Simulation summary

Ag$_2$Ni$_6$Pb$_{11}$Sn in Pm
functional: LDA
density of states within about 0.4 eV of the Fermi level: 0.522 states/eV per atom

CrN$_4$NbTi$_2$ in R3m, neutral point defect V$_{\mathrm{N}}$ (next to 6 Ti), 32-atom cell
functional: HSE
remark: doubtful
net spin moment of the cell: 9.386 μB

AgZnGaSe3 in Cm
functional: SevenNet-0 (machine-learned potential)
remark: without LO-TO splitting
top optical phonon: 232 cm-1

C$_5$Hf$_3$Ta$_2$ in C2/m, neutral point defect V$_{\mathrm{C}}$ (site 2 of 3), 30-atom cell
functional: r²SCAN
mean outward shift of the defect site's first shell of neighbours: 0.116 Å
largest shift of a host atom: 0.158 Å

ZnInNO in Pca21, neutral In vacancy, 32-atom cell, from the pure elements
functional: SevenNet-l3i5 (machine-learned potential)
defect formation energy: 5.90 eV

CsRbPtC2 in P3m1, neutral C interstitial, 30-atom cell, from the pure elements
functional: HSE
remark: doubtful: it includes the strain energy of another functional's geometry
defect formation energy: 3.66 eV

CuGe in P6$_3$/mmc, neutral point defect V$_{\mathrm{Cu}}$, 32-atom cell
functional: r2SCAN+SOC
density of states within about 0.4 eV of the Fermi level: 0.312 states/eV per atom

Ca$_4$InSb (101) in P4/mmm, 4.3 Å film
functional: r²SCAN
electron affinity: 2.08 eV